Computed values

Task: estimate the Boltzmann equation in PET-OMat, on a structure that the potential relaxed and DFT didn't result for rhombohedral SrNi4O8 in R-3m, rhombohedral (temperature: 300).
Answer: mean width of the phonons, as a share of their frequency, at 300 K by the Boltzmann equation in a learned potential 1.74 %, share of the lattice thermal conductivity that is tunnelling between modes at 300 K by the Boltzmann equation in a learned potential 7.86 %, share of the heat-carrying phonons' scattering that is by four-phonon collisions at 300 K by the Boltzmann equation in a learned potential 1.8 % and free path beyond which half of the heat is carried at 300 K by the Boltzmann equation in a learned potential 12.1 nm